Computed values

r2SCAN+rVV10 run on C4H10Al3FNO13P3 (space group P-1, triclinic) finished: average volume of fluorine atoms by Bader partitioning = 13.8 Å3
r2SCAN+rVV10 run on C17H18O4S (space group P21, monoclinic) finished: average volume of carbon atoms by Bader partitioning = 10.2 Å3, average volume of hydrogen atoms by Bader partitioning = 6.2 Å3, average volume of oxygen atoms by Bader partitioning = 16.9 Å3, average volume of sulfur atoms by Bader partitioning = 5.4 Å3
r2SCAN+rVV10 run on Ba4 Bi2 S1 (space group I4/mmm, tetragonal) finished: average volume of barium atoms by Bader partitioning = 32.8 Å3, average volume of bismuth atoms by Bader partitioning = 73.9 Å3, average volume of sulfur atoms by Bader partitioning = 30.6 Å3
r2SCAN run on Ba8 O14 Pt1 Si2 (space group C2/m, monoclinic) finished: average volume of barium atoms by Bader partitioning = 23.6 Å3, average volume of platinum atoms by Bader partitioning = 12.6 Å3, average volume of silicon atoms by Bader partitioning = 2.8 Å3, average volume of oxygen atoms by Bader partitioning = 15.3 Å3
r2SCAN+rVV10 run on C10H10Cl4MnN2 (space group C2/c, monoclinic) finished: average volume of nitrogen atoms by Bader partitioning = 12.3 Å3, average volume of hydrogen atoms by Bader partitioning = 4.6 Å3, average volume of manganese atoms by Bader partitioning = 11.4 Å3, average volume of carbon atoms by Bader partitioning = 9.8 Å3, average volume of chlorine atoms by Bader partitioning = 30.2 Å3
r2SCAN+rVV10 run on S1 Sn1 (space group P-1, triclinic) finished: average volume of tin atoms by Bader partitioning = 23.0 Å3, average volume of sulfur atoms by Bader partitioning = 26.6 Å3
r2SCAN+rVV10 run on H12 Mo1 N4 O4 Pd1 (space group I41/amd, tetragonal) finished: average volume of palladium atoms by Bader partitioning = 21.4 Å3, average volume of molybdenum atoms by Bader partitioning = 11.8 Å3, average volume of oxygen atoms by Bader partitioning = 19.7 Å3, average volume of nitrogen atoms by Bader partitioning = 15.2 Å3, average volume of hydrogen atoms by Bader partitioning = 3.0 Å3
r2SCAN run on Mn4 Nb1 Sc1 (space group R3m, rhombohedral) finished: average volume of scandium atoms by Bader partitioning = 11.1 Å3, average volume of niobium atoms by Bader partitioning = 19.2 Å3, average volume of manganese atoms by Bader partitioning = 15.9 Å3
r2SCAN+rVV10 run on Bi2 Po2 S1 (space group R-3m, rhombohedral) finished: average volume of bismuth atoms by Bader partitioning = 26.5 Å3, average volume of polonium atoms by Bader partitioning = 42.4 Å3, average volume of sulfur atoms by Bader partitioning = 27.1 Å3
r2SCAN+rVV10 run on Br4 H2 Sc1 Y1 (space group P-6m2, hexagonal) finished: average volume of yttrium atoms by Bader partitioning = 13.4 Å3, average volume of scandium atoms by Bader partitioning = 10.3 Å3, average volume of hydrogen atoms by Bader partitioning = 7.1 Å3, average volume of bromine atoms by Bader partitioning = 31.9 Å3
r2SCAN run on Co1 Mg1 Y4 (space group F-43m, cubic) finished: average volume of yttrium atoms by Bader partitioning = 23.1 Å3, average volume of magnesium atoms by Bader partitioning = 28.3 Å3, average volume of cobalt atoms by Bader partitioning = 32.8 Å3
r2SCAN run on Cu1 Se4 Ti1 Zr1 (space group Imma, orthorhombic) finished: average volume of copper atoms by Bader partitioning = 15.1 Å3, average volume of zirconium atoms by Bader partitioning = 13.6 Å3, average volume of titanium atoms by Bader partitioning = 10.6 Å3, average volume of selenium atoms by Bader partitioning = 29.0 Å3
r2SCAN run on Co1 Y2 (space group C2/m, monoclinic) finished: average volume of yttrium atoms by Bader partitioning = 23.4 Å3, average volume of cobalt atoms by Bader partitioning = 29.6 Å3
r2SCAN run on As1 La1 P1 Pd2 (space group P4/nmm, tetragonal) finished: average volume of lanthanum atoms by Bader partitioning = 21.0 Å3, average volume of palladium atoms by Bader partitioning = 18.1 Å3, average volume of arsenic atoms by Bader partitioning = 18.7 Å3, average volume of phosphorus atoms by Bader partitioning = 18.2 Å3
r2SCAN run on Nb4 Ni1 S8 (space group P63/mmc, hexagonal) finished: average volume of nickel atoms by Bader partitioning = 10.3 Å3, average volume of niobium atoms by Bader partitioning = 12.9 Å3, average volume of sulfur atoms by Bader partitioning = 21.3 Å3
r2SCAN+rVV10 run on TlSb5S8 (space group Pc) finished: average volume of thallium atoms by Bader partitioning = 29.0 Å3, average volume of antimony atoms by Bader partitioning = 22.6 Å3, average volume of sulfur atoms by Bader partitioning = 27.2 Å3
r2SCAN+rVV10 run on SnSbTeSe2 (space group P21/m) finished: average volume of tin atoms by Bader partitioning = 21.4 Å3, average volume of antimony atoms by Bader partitioning = 23.0 Å3, average volume of tellurium atoms by Bader partitioning = 38.4 Å3, average volume of selenium atoms by Bader partitioning = 35.3 Å3
r2SCAN run on Al4 Au1 Y2 Zn3 (space group P-4m2, tetragonal) finished: average volume of yttrium atoms by Bader partitioning = 16.8 Å3, average volume of gold atoms by Bader partitioning = 30.0 Å3, average volume of zinc atoms by Bader partitioning = 23.9 Å3, average volume of aluminum atoms by Bader partitioning = 12.5 Å3
r2SCAN run on Al3 Au1 La2 Zn4 (space group P-4m2, tetragonal) finished: average volume of lanthanum atoms by Bader partitioning = 23.0 Å3, average volume of gold atoms by Bader partitioning = 25.9 Å3, average volume of zinc atoms by Bader partitioning = 20.9 Å3, average volume of aluminum atoms by Bader partitioning = 15.0 Å3
r2SCAN run on Cu2 Ni5 W1 (space group I4/mmm, tetragonal) finished: average volume of tungsten atoms by Bader partitioning = 13.1 Å3, average volume of nickel atoms by Bader partitioning = 11.0 Å3, average volume of copper atoms by Bader partitioning = 11.2 Å3
r2SCAN run on Sr2Rh4BiAs3 (space group P-4m2) finished: average volume of strontium atoms by Bader partitioning = 17.8 Å3, average volume of rhodium atoms by Bader partitioning = 20.4 Å3, average volume of bismuth atoms by Bader partitioning = 22.6 Å3, average volume of arsenic atoms by Bader partitioning = 20.0 Å3
r2SCAN run on N1 Sn2 Y4 (space group I4/mmm, tetragonal) finished: average volume of yttrium atoms by Bader partitioning = 17.2 Å3, average volume of tin atoms by Bader partitioning = 45.8 Å3, average volume of nitrogen atoms by Bader partitioning = 15.6 Å3
r2SCAN run on Ti2CoB2 (space group Cmmm) finished: average volume of titanium atoms by Bader partitioning = 8.9 Å3, average volume of cobalt atoms by Bader partitioning = 15.2 Å3, average volume of boron atoms by Bader partitioning = 9.6 Å3
r2SCAN run on Ir4 Zn9 Zr11 (space group Cmmm, orthorhombic) finished: average volume of zirconium atoms by Bader partitioning = 15.8 Å3, average volume of iridium atoms by Bader partitioning = 23.9 Å3, average volume of zinc atoms by Bader partitioning = 19.5 Å3
r2SCAN+rVV10 run on Br8 Pb2 Tc1 (space group C2/m, monoclinic) finished: average volume of lead atoms by Bader partitioning = 25.7 Å3, average volume of technetium atoms by Bader partitioning = 14.0 Å3, average volume of bromine atoms by Bader partitioning = 36.9 Å3
r2SCAN run on Ga1 P3 Pt7 Sr2 (space group I-4m2, tetragonal) finished: average volume of strontium atoms by Bader partitioning = 15.8 Å3, average volume of platinum atoms by Bader partitioning = 19.8 Å3, average volume of gallium atoms by Bader partitioning = 11.2 Å3, average volume of phosphorus atoms by Bader partitioning = 15.2 Å3
r2SCAN+rVV10 run on Nd(HSeO3)(SeO3)·2H2O (space group P212121, orthorhombic) finished: average volume of neodymium atoms by Bader partitioning = 15.9 Å3, average volume of hydrogen atoms by Bader partitioning = 1.8 Å3, average volume of selenium atoms by Bader partitioning = 16.9 Å3, average volume of oxygen atoms by Bader partitioning = 16.4 Å3
r2SCAN run on Ge1 Mg1 Se2 (space group P-3m1, trigonal) finished: average volume of magnesium atoms by Bader partitioning = 6.2 Å3, average volume of germanium atoms by Bader partitioning = 18.1 Å3, average volume of selenium atoms by Bader partitioning = 31.8 Å3
r2SCAN+U run on α-MnSO4 finished: average volume of manganese atoms by Bader partitioning = 10.2 Å3, average volume of sulfur atoms by Bader partitioning = 3.5 Å3, average volume of oxygen atoms by Bader partitioning = 14.7 Å3
r2SCAN run on Ag1 As1 O8 V2 (space group P-3m1, trigonal) finished: average volume of silver atoms by Bader partitioning = 18.4 Å3, average volume of vanadium atoms by Bader partitioning = 7.7 Å3, average volume of arsenic atoms by Bader partitioning = 5.5 Å3, average volume of oxygen atoms by Bader partitioning = 15.1 Å3
r2SCAN run on Au3 Fe1 Sc4 (space group P4/mmm, tetragonal) finished: average volume of scandium atoms by Bader partitioning = 11.1 Å3, average volume of iron atoms by Bader partitioning = 22.6 Å3, average volume of gold atoms by Bader partitioning = 27.4 Å3
r2SCAN run on LaNiAuSn2 (space group P4/nmm) finished: average volume of lanthanum atoms by Bader partitioning = 23.0 Å3, average volume of nickel atoms by Bader partitioning = 16.9 Å3, average volume of gold atoms by Bader partitioning = 24.4 Å3, average volume of tin atoms by Bader partitioning = 22.8 Å3